Crystal & Symmetry & Functional & Plasma frequency of the conduction electrons [eV] \\
\hline
LiMgAuIn & F-43m, cubic & r2SCAN, from the optical spectrum & 7.23 \\